{"compound": "tetragonal ScIr3Al2", "space_group": "P4/mmm", "method": "r2SCAN", "average imaginary part of the interband relative permittivity (800–2500 nm)": 31}
{"compound": "NiPdPtZn", "space_group": "I-4m2", "method": "r2SCAN", "average imaginary part of the interband relative permittivity (800–2500 nm)": 33}
{"compound": "orthorhombic Ti4InBi", "space_group": "Cmmm", "method": "r2SCAN", "average imaginary part of the interband relative permittivity (800–2500 nm)": 36}
{"compound": "tetragonal SrRhZnSi2", "space_group": "I-4m2", "method": "r2SCAN", "average imaginary part of the interband relative permittivity (800–2500 nm)": 25}
{"compound": "monoclinic USc2NbC4", "space_group": "P2/m", "method": "r2SCAN", "average imaginary part of the interband relative permittivity (800–2500 nm)": 12}
{"compound": "NbAgZn6", "space_group": "P4/mmm", "method": "r2SCAN", "average imaginary part of the interband relative permittivity (800–2500 nm)": 24}
{"compound": "monoclinic Hf3Ni7P4", "space_group": "C2/m", "method": "r2SCAN", "average imaginary part of the interband relative permittivity (800–2500 nm)": 31}
{"compound": "orthorhombic ScZr2Zn2", "space_group": "Cmcm", "method": "r2SCAN", "average imaginary part of the interband relative permittivity (800–2500 nm)": 37}